First-principles data

Experiment gives NiMn (Pm-3m) a = 2.97 Å (β, cubic, powder, precipitate isolated from aged Fe-Ni-Mn martensite, X-ray diffraction).
Task: estimate the DFT (PBEsol) result for B2 NiMn (Pm-3m).
Answer: a-axis lattice constant 2.869 Å, D<sub>calc</sub> 7.986 g/cc, mean nearest-neighbor separation 2.485 Å, shortest Ni–neighbor distance in the first coordination shell 2.485 Å and longest Ni bond length in the first coordination shell 2.485 Å

Task: estimate the DFT (PBEsol) result for Ca<sub>2</sub>LaNaSe<sub>4</sub> (#65) (constrained to the Ca<sub>2</sub>LaAgSe<sub>4</sub> lattice).
Answer: calculated minimum direct band gap 1.760 eV

Q: What does hybrid DFT (HSE06) give for RbKSrCr<sub>2</sub>O<sub>8</sub> (#160) (+4.5% biaxial strain parallel to (0001))?
A: The a-axis lattice constant is 6.003 Å, the c-axis lattice parameter is 21.05 Å, the D<sub>calc</sub> is 3.368 g/cc, the mean nearest-neighbor separation is 1.857 Å, the shortest Cr–neighbor distance in the first coordination shell is 1.594 Å and the longest Cr bond length in the first coordination shell is 1.643 Å.

Q: What does hybrid DFT (HSE06) give for Na<sub>2</sub>UO<sub>4</sub> (#55) (under +1.5% shear between [010] and [100])?
A: The calculated electronic band gap is 3.86 eV.